crystal, system, method, remark, result
a-InGaZnO (In:Ga:Zn = 2:1:1), "O atom (bonded to 2 In, 1 Ga and 1 Zn; 3.37 Å from the defect) at an O vacancy (charge 0; the missing O was bonded to 4 In; nearest metals In at 1.9 Å, In at 2.2 Å, In at 2.6 Å, In at 2.7 Å and Zn at 3.2 Å)", HSE06 on r2SCAN geometries, such values missed their lab check; a learned potential made the glass, ¹⁷O NMR quadrupolar coupling parameter C_Q 2.87 MHz
gaseous TaHCp2, -, ωB97M-V//ωB97X-D3(BJ), "the singlet is spin-contaminated, so the true gap may be twice this; strong spin-orbit coupling is left out", ES − ET 24.5 kJ mol⁻¹
attack of HF(aq) that breaks the Si–N bond of SiH(OH)₂-NHSiH₃ (a cluster representing silicon nitride), "with 3 extra explicit water molecules and 1 M etchant, via an associative route other than the lowest route identified", ωB97M-V/SMD//B3LYP-D4, this method missed its lab check; ωB97M-V's Si-N barriers are far below those from measured etch rates, "overall free-energy barrier ΔG‡ (25 °C, largest climb from the reactants or any earlier minimum) 60.3 kJ mol⁻¹"
electron ionization of gaseous RhH(PF₃) with neutral loss of RhH to leave PF₃⁺ and 2 free electrons, -, PBE0-D3(BJ)//ωB97X-D3(BJ), not checked against measurements, minimum energy thermochemically required for the reaction at 0 K 13.21 eV
"aqueous Y(OH)F(H₂O)-OY(OH)₂(H₂O) + HF reaction (Y–O cleavage, Y₂O₃ cluster model)", "3 extra explicit H2O, [etchant] = 1 M, incoming ligand coordinates to the metal first", ωB97M-V/SMD//B3LYP-D4, "this method missed its lab check; includes the metal's uptake of water; the metal may hold too few waters; forms with a further bridge, which can be much lower, were left out", electronic energy of the product complex relative to the isolated reactants -173.2 kJ mol⁻¹
clean Mo(110), "reaction [C6H17N2Si]* + Mo(C6H6)2 → [C6H17N2Si]Mo(C6H6)* + C6H6 at a full inhibitor layer of bis(dimethylamino)dimethylsilane (bound by SiMe2(NMe2)2 → SiC6H17N2* + ½ H2; 2.0 per nm²), surface cell area 1.54 nm², p = 10 Pa", transition-state theory on r2SCAN+rVV10, "not checked against measurements; a spectator ligand has slipped on or left its metal; a structure isn't fully relaxed; from a constrained structure, not a true saddle; with estimated vibrations", "common logarithm of the net per-site reaction rate in s⁻¹ at 150 °C, competition from other reactions ignored -23.7; common logarithm of the net per-site reaction rate in s⁻¹ at 250 °C, competition from other reactions ignored -18.6; common logarithm of the net per-site reaction rate in s⁻¹ at 350 °C, competition from other reactions ignored -15.3"
"first transition state in the aqueous cleavage of the Zn-O bond of Zn(OH)(H2O)2-OGa(OH)2(H2O) (a cluster model of an oxide of In, Ga, Zn or Sn, such as IGZO or ITO) by HF with H3O⁺", "3 further explicit waters, etchant at 1 mol/L, its parts already together, a path on which the metal first binds the new group; at this point: Zn-F forms", B3LYP-D4/C-PCM, -, Zn-O bond distance (bond to the leaving group) 1.974 Å; imaginary frequency (absolute value) 119 cm⁻¹; incipient Zn–F bond length 2.554 Å; angle of the bond being formed to the leaving-group bond 91 °
interstitial hydrogen in amorphous gallium zinc oxide (Ga:Zn = 1:5), model 3 (150 atoms/cell), HSE06 hybrid DFT, "a learned potential made the glass; the activation energy is too high, to judge by measurements", "activation energy for long-range migration out of the deepest trap site, charge +1 1.01 eV"
dimerized Si(100)-(2×1) surface saturated with one H atom per dimer atom, "reaction Mo(MeCp)(CO)2(NO) → MoC8H7NO3* (in which the surface's Si-Si bond parts; Mo(MeCp)(CO)2(NO) = dicarbonyl(methylcyclopentadienyl)(nitrosyl)molybdenum), surface cell area 1.18 nm², p = 10 Pa", transition-state theory on rev-vdW-DF2//r2SCAN+rVV10, this method missed its lab check on sticking probabilities; a higher saddle may lie on the way; with estimated vibrations, "lg(k/s⁻¹) for the reaction starting from the adsorbed state, 250 °C -10.8"
GaAs, substitutional Mo impurity at the Ga site, r2SCAN with HSE06 band edges, a charge may not be stable; such peaks were too low in GaN, PL peak position for radiative hole capture by the 0 charge state 0.74 eV
wurtzite polymorph of ZnS, "stress-free, single domain", r2SCAN meta-GGA, not checked against measurements, "piezoelectric strain coefficient d33 1.8 pm/V; piezoelectric strain coefficient d31 -1.2 pm/V; piezoelectric strain coefficient d15 -3.6 pm/V; thin-film piezoelectric coefficient d33,f along c, substrate-clamped 1.06 pm/V"
"cleavage of iodine from surface-bound SiCl₂I, with SiCl₂ and I both staying adsorbed, on CoSi₂(111) terminated by silicon", -, r2SCAN+rVV10//rev-vdW-DF2, not checked against measurements, reaction energy for separately adsorbed reactants and products -0.57 eV